r2SCAN+rVV10 gives the reaction SiH2(g) → SiH2* (addition to dangling bonds; the Si atom bridges the two sites) at two bonded surface atoms (bare C and bare C) on diamond (110) face with all other surface sites capped by H atoms (1.07 nm² supercell) (remark: this method missed its lab check on barriers; no saddle was found; the barrier from the intact adsorbed state is unknown) a ΔE‡ (from the start of the path) of 0.00 eV. r2SCAN molecular dynamics predicts that one impact of a neutral 25 eV Ar atom on α-quartz SiO2(0001) with 9.7 geminal silanols per nm², after 9.7 exchanges per nm² of OH for F (incident along the normal, on a line that passes 1.19 Å from F 1.3 Å above the top and 1.39 Å from Si at the top, slab at 0 K, depths below the host's highest atom, negative above it) (remark: one trajectory, not a mean) has an instantaneous depth of the bombarding particle 34.1 fs into the trajectory of -1.18 Å, an instantaneous depth of the bombarding particle 42.3 fs into the trajectory of -0.63 Å, an instantaneous depth of the bombarding particle 97.7 fs into the trajectory of -0.02 Å, an instantaneous depth of the bombarding particle 161.6 fs into the trajectory of -1.09 Å, an instantaneous depth of the bombarding particle 211.7 fs into the trajectory of -2.67 Å and an instantaneous depth of the bombarding particle 241.1 fs into the trajectory of -3.68 Å.